Simulation summary

Calculations on Fe4Co [Fmmm] with r²SCAN yield a site moments (Co) of 2.03 μB.
With r²SCAN+rVV10, we obtain for LaAmCl6 [P-6] a site moments (Am) of 5.83 μB.
Calculations on LaMnC2 [Amm2] with r²SCAN yield a site moments (La) of -0.12 μB, a site moments (Mn) of 2.67 μB and a site moments (C) of -0.07 μB.
With r²SCAN, we obtain for RbPuP2S7 [P21/c] a site moments (Pu) of 4.80 μB.